Simulation summary

formula & symmetry & theory & energy relative to the Cm ordering with 75% unlike pairs [meV/atom] \\
\hline
GeSiO4 & P1 & r2SCAN & 2.029 \\